Simulation summary

Ga4Se7S (P1) | GGA-PBEsol | theoretical VBM–CBM gap 0.8 eV
MgCdPtO₄ (Imma) | r2SCAN+D3(BJ)-ATM (remark: doubtful: it includes the strain energy of another functional's geometry) | formation enthalpy -1.6 eV per atom
Al4CO4 (Cmc21), +0.75% uniaxial strain along [001] | GGA-PBEsol | lowest q = 0 optical phonon frequency ν_opt (minus sign if imaginary) 150.8 cm⁻¹
RbHg2InSe4 (I222) | GGA-PBEsol | Debye temperature Θ_D from the average sound velocity 130.1 K
hcp elemental ruthenium, +1.5% uniaxial strain along [0001] | GFN1-xTB (tight binding) | strain energy 4.278 meV per atom | σ (uniaxial, tension positive) 5.937 GPa
NaAgCl₆ (R3̄) | GGA-PBEsol | lowest q = 0 optical phonon frequency ν_opt (minus sign if imaginary) 41.45 cm⁻¹
alpha-zinc pyrovanadate, +3% biaxial strain in the (001) plane, other dimensions held | r²SCAN | strain energy 11.01 meV per atom | average in-plane stress (tensile positive) 4.400 GPa
InPS3Se (P1), -1.5% uniaxial strain along [001] | GGA-PBEsol | strain energy 0.640 meV per atom | σ (uniaxial, tension positive) -0.526 GPa